- C₄Ti₂V₃ [C2/m], dilute As impurity: LDA enthalpy of solution of As substituting for C 2.18 eV, C-site substitutional solution enthalpy of As at solute saturation 3.75 eV, change in supercell volume on replacing one carbon atom with arsenic 12.4 Å3
- TaNb2C3 [C2/m], dilute As solute: PBEsol enthalpy of solution of As substituting for C 3.10 eV, C-site substitutional solution enthalpy of As at solute saturation 3.53 eV, change in supercell volume on replacing one carbon atom with arsenic 12.9 Å3